Simulation summary

## Am2ReO5 (I4/m)
r2SCAN shifted to the HSE06 gap results
calculated offset of the absorption onset above the band gap: 0.06 eV
E_onset (direct absorption, α = 10/μm): 1.92 eV
α_direct at λ = 589 nm: 29 per μm
ideal solar cell efficiency for a 0.5 μm thick absorber with direct absorption only: 25.0 %

## AuAlSe2 (I-42m)
r2SCAN+rVV10 shifted to the HSE06 gap results
n(0): 2.62
ion-clamped dielectric constant: 6.84
RI at 589 nm: 2.83
static electronic birefringence: 0.059
589 nm birefringence: 0.001
V_d: 8.8

## Cu5As (P-62m)
r2SCAN results
cell volume per atom: 12.3 Å^3/atom

## Pb(SCN)Cl (Pnma)
r2SCAN results
shear modulus G: 14.6 GPa
Young modulus: 37.9 GPa
Poisson's ratio: 0.30
density: 4.74 g/cm^3
B: 29.9 GPa
universal anisotropic index: 0.50

## gadolinium iodate (Gd(IO3)3) (P21/c)
r2SCAN results
E_f: -1.04 eV per atom
measured: Gd(IO3)3 (phase not stated): formation enthalpy = -327 kcal/mol (298 K)

## Ag2MnSnS4 (I-4)
r2SCAN results
conduction-band density-of-states effective mass: 0.24 m_0
effective density of states in the conduction band at 300 K: 2.9e+18 per cm³
separation between the lowest conduction band and the next one of the same spin: 0.77 eV
hole mass: 2.2 m_0
valence-band density-of-states effective mass: 3.6 m_0
valence band effective density of states N_v at 300 K: 1.7e+20 per cm³

## Ti2Rh3Zn2 (C2/m)
r2SCAN results
(ρλ)_max (worst transport axis): 22.9 ×10⁻¹⁶ Ω m²

## barium indate (Ba2In2O5) (Pmm2)
r2SCAN results
bulk modulus divided by modulus of rigidity: 2.20
longitudinal elastic wave velocity (v_l): 5.21 km/s
shear-wave speed c_s: 2.77 km/s
average acoustic velocity: 3.10 km/s
Debye temperature: 360 K
minimum lattice thermal conductivity κ_min: 0.91 W/(m K)

## K2PuF7 (C2/c)
r2SCAN+U results
absolute value of the spin moment μ_S at the Pu site (SOC included): 2.56 μB
net spin moment with SOC: 2.84 μB per formula unit

## Zr6Fe7 (R-3m)
r2SCAN results
4d orbital population per Zr atom (occupied states): 3.2
occupied Zr 4d band center relative to the Fermi level: -1.84 eV
3d orbital population per Fe atom (occupied states): 6.7
occupied Fe 3d band center relative to the Fermi level: -2.47 eV

## AgRhF6 (Fm-3m)
r2SCAN results
mean atoms-in-molecules (AIM) basin volume for Ag: 17.6 Å³
mean atoms-in-molecules (AIM) basin volume for Rh: 9.9 Å³
mean atoms-in-molecules (AIM) basin volume for F: 15.6 Å³

## Ca3ZnAl3Ge2 (P-62m)
r2SCAN results
(ρλ)_max (worst transport axis): 28.1 ×10⁻¹⁶ Ω m²

## Ta3Nb2B6 (Cmmm)
r2SCAN results
E_f: -0.85 eV per atom

## V2Ru2Ge (R-3m)
r2SCAN results
E_f: -0.41 eV per atom

## (NH4)2MnF6 (P63mc)
r2SCAN+U+rVV10 results
valence band effective density of states N_v at 300 K: 4.2e+21 per cm³
ΔE to next VB (same spin): 0.00 eV
magnitude of the VBM offset between spin channels: 0.23 eV

## Sr3ZnSb2O9 (P-3m1)
r2SCAN shifted to the HSE06 gap results
n(0): 1.93
ion-clamped dielectric constant: 3.73
RI at 589 nm: 1.98
static electronic birefringence: 0.018
589 nm birefringence: 0.022
E_onset (direct absorption, α = 1/μm): 3.45 eV

## SrCu7F12 (Im-3)
r2SCAN results
E_f: -1.89 eV per atom

## Sm2BiO2 (I4/mmm)
r2SCAN results
principal EFG component V_zz at the Bi site: -82.1 ×10²¹ V/m²
quadrupole asymmetry parameter for bismuth: 0.00
modulus of the bismuth nuclear quadrupole coupling e²Qq/h: 838 MHz
highest ν_NQR(Bi): 140 MHz
principal EFG component V_zz at the O site: 0.92 ×10²¹ V/m²
quadrupole asymmetry parameter for oxygen: 0.00

## RbPbInCl4 (I4mm)
r2SCAN+rVV10 results
ΔE(VB1–VB2): 1.14 eV

## YIrSi2 (Immm)
r2SCAN results
⟨ε_2^inter⟩ (800–2500 nm): 23

## Ta2NbMo5 (I4/mmm)
r2SCAN results
unscreened plasma frequency: 7.38 eV
rms electron group velocity at E_F: 8.29 ×10⁵ m/s
interconnect figure of merit ρλ: 7.88 ×10⁻¹⁶ Ω m²
smallest intraband plasma frequency: 6.88 eV
highest plasma frequency ω_p in any direction: 7.61 eV
ρ_0λ along the best axis: 7.43 ×10⁻¹⁶ Ω m²

## Re2Al (I4/mmm)
r2SCAN results
spectral reflectance R(λ) at 450 nm: 50 %
spectral reflectance R(λ) at 550 nm: 47 %
spectral reflectance R(λ) at 633 nm: 48 %
spectral reflectance R(λ) at 650 nm: 48 %

## LaAsOSe2 (P4/nmm)
r2SCAN+rVV10 shifted to the HSE06 gap results
refractive index perpendicular to the c axis at 589 nm: 1.15
index of refraction along c at a wavelength of 589 nm: 3.06

## Hf3VRu2 (P4/mmm)
r2SCAN results
5d-projected local density of states at the Fermi level per eV per hafnium atom: 0.22
3d-projected local density of states at the Fermi level per eV per vanadium atom: 0.19
4d-projected local density of states at the Fermi level per eV per ruthenium atom: 0.13